Ba2CuGa (R3m) | r2SCAN+rVV10 | heat of formation: -0.24 eV per atom
RbKLiAs (R3m) | r2SCAN+rVV10 | heat of formation: -0.50 eV per atom
CsGd(SO4)2 (R32) | r2SCAN | heat of formation: -2.22 eV per atom
Na2UPuBr8 (P2/m) | r2SCAN+U | heat of formation: -1.83 eV per atom
TiTa3Fe4 (P4/mmm) | r2SCAN | heat of formation: -0.09 eV per atom
Sc4MgAgAl2 (R-3m) | r2SCAN | heat of formation: -0.34 eV per atom
Gd3YC2Te2 (P3m1) | r2SCAN | heat of formation: -1.02 eV per atom
Pd4Ga3Al (R3) | r2SCAN | heat of formation: -0.72 eV per atom
Zr3Fe8Al (R3m) | r2SCAN | heat of formation: -0.20 eV per atom
Ni2PdGa3 (P4/mmm) | r2SCAN | heat of formation: -0.41 eV per atom
LaMg8Sb6 (R-3) | r2SCAN+rVV10 | heat of formation: -0.59 eV per atom
Ti4Ni2Pt3 (C2/m) | r2SCAN | heat of formation: -0.73 eV per atom